Computed values

## Ga3BP4 (R3m)
BEEF-vdW results
incompressibility: 87 GPa

## Y3ScP4 (Pm-3m)
DFT (PBEsol) results
incompressibility: 93 GPa